Simulation summary

Within r2SCAN+rVV10, AuGa4S7 [Pmn21] is found to have an occupied S 3p band centre relative to the VBM of -2.58 eV.

Ba2CrPaS6 [P21/c] was studied in r²SCAN, where its occupied Pa 5f band centre relative to the VBM equals -1.36 eV, its per-atom electron population of the occupied S(3p) states equals 4.8 and its occupied S 3p band centre relative to the VBM equals -1.97 eV.

Within r2SCAN+rVV10, cubic perovskite RbGeI3 is found to have an occupied I 5p band centre relative to the VBM of -2.79 eV.

Ba3Ge2P4 [C2/c] was studied in r2SCAN+rVV10, where its occupied P 3p band centre relative to the VBM equals -1.69 eV.

Within r2SCAN+rVV10, CuAu-ordered CuInTe2 [P-4m2] is found to have an occupied Te 5s band centre relative to the VBM of -11.71 eV, a per-atom electron population of the occupied Te(5p) states of 4.5 and an occupied Te 5p band centre relative to the VBM of -3.26 eV.

Rb2Ag2ZrS4 [C222] was studied in r2SCAN+rVV10, where its occupied S 3p band centre relative to the VBM equals -2.20 eV.

GaCr5S8 [Cm] was studied in r²SCAN, where its occupied S 3p band centre relative to the VBM equals -3.10 eV.

Within r2SCAN+rVV10, AgIn3Se5 [P1] is found to have an occupied Se 4p band centre relative to the VBM of -2.51 eV.

Within r2SCAN+rVV10, BaCeAgSe2S [Cmcm] is found to have an occupied Ce 4f band centre relative to the VBM of -0.26 eV, a per-atom electron population of the occupied Se(4p) states of 4.9, an occupied Se 4p band centre relative to the VBM of -2.82 eV, a per-atom electron population of the occupied S(3p) states of 4.9 and an occupied S 3p band centre relative to the VBM of -3.66 eV.

CsPuH2Br8 [P-1] was studied in r2SCAN+rVV10, where its occupied H 1s band centre relative to the VBM equals -4.70 eV, its per-atom electron population of the occupied Br(4p) states equals 5.2 and its occupied Br 4p band centre relative to the VBM equals -1.30 eV.

Within r2SCAN+rVV10, Rb3Bi2Cl9 [P321] is found to have an occupied Cl 3p band centre relative to the VBM of -2.01 eV.

Within r2SCAN+rVV10, Cs3Sn2I4Br3 [Imm2] is found to have an occupied I 5p band centre relative to the VBM of -2.77 eV, a per-atom electron population of the occupied Br(4p) states of 5.5 and an occupied Br 4p band centre relative to the VBM of -3.38 eV.

Within r2SCAN+rVV10, Ba2SrThTe7 [Imm2] is found to have an occupied Te 5s band centre relative to the VBM of -10.33 eV, a per-atom electron population of the occupied Te(5p) states of 4.7 and an occupied Te 5p band centre relative to the VBM of -1.92 eV.

Y2H2TeSe [P-3m1] was studied in r²SCAN, where its occupied Te 5p band centre relative to the VBM equals -1.96 eV, its per-atom electron population of the occupied Se(4p) states equals 4.7 and its occupied Se 4p band centre relative to the VBM equals -2.68 eV.

Within r2SCAN+rVV10, Ba2TaAs3 [Cmce] is found to have an occupied As 4p band centre relative to the VBM of -2.01 eV.

CaAg2SiTe4 [I-42m] was studied in r2SCAN+rVV10, where its occupied Te 5p band centre relative to the VBM equals -2.49 eV.

SrLaAgTe3 [Pnma] was studied in r2SCAN+rVV10, where its occupied Te 5s band centre relative to the VBM equals -10.45 eV, its per-atom electron population of the occupied Te(5p) states equals 4.9 and its occupied Te 5p band centre relative to the VBM equals -1.93 eV.

CuGe2P3 [Cc] was studied in r²SCAN, where its occupied P 3p band centre relative to the VBM equals -4.33 eV.

CdInPSe [R3m] was studied in r2SCAN+rVV10, where its occupied P 3p band centre relative to the VBM equals -2.18 eV, its per-atom electron population of the occupied Se(4p) states equals 5.0 and its occupied Se 4p band centre relative to the VBM equals -2.34 eV.

Ba2GeAs2 [P21/c] was studied in r2SCAN+rVV10, where its occupied As 4s band centre relative to the VBM equals -9.91 eV, its per-atom electron population of the occupied As(4p) states equals 4.4 and its occupied As 4p band centre relative to the VBM equals -1.75 eV.

KInSn2Br6 [C2/c] was studied in r2SCAN+rVV10, where its occupied Sn 5s band centre relative to the VBM equals -5.32 eV, its per-atom electron population of the occupied Sn(5p) states equals 1.5, its per-atom electron population of the occupied Br(4p) states equals 5.4 and its occupied Br 4p band centre relative to the VBM equals -2.47 eV.

Within r2SCAN+rVV10, K2MnNp2Se6 [C2/m] is found to have an occupied Np 5f band centre relative to the VBM of -0.94 eV, a per-atom electron population of the occupied Se(4p) states of 4.7 and an occupied Se 4p band centre relative to the VBM of -2.00 eV.

Cs3TlMg2I8 [P-3m1] was studied in r2SCAN+rVV10, where its occupied I 5p band centre relative to the VBM equals -1.10 eV.

Rb2TlAs [P21/m] was studied in r2SCAN+rVV10, where its occupied As 4s band centre relative to the VBM equals -9.38 eV, its per-atom electron population of the occupied As(4p) states equals 4.1 and its occupied As 4p band centre relative to the VBM equals -1.06 eV.